First-principles data

compound & symmetry & theory & computed band gap [eV] \\
\hline
cubic Ga$_{27}$BiAs$_{26}$ & No. 216 & PBEsol & 0.2 \\
cubic TiSi$_{31}$ & No. 217 & HSE06 & 1.2 \\
AgMg26O27 & I4/mmm & HSE06 & 1.7 \\